[PBEsol+D3(BJ)] CuPt-type In0.5Al0.5P: calculated band gap = 1.23 eV [measured: In0.5Al0.5P (alloy, F-43m): smallest direct gap = 2.61 eV (film, 6e+17 carriers per cm³, p-type cladding layer in laser structure, photoreflectance)]
[HSE06] ZnTiO3 in P-1, no. 2, ε_biax = -1% in the (001) plane: calculated band gap = 4.98 eV [measured: unstrained ZnTiO3 (R-3): band gap = 3.1 eV]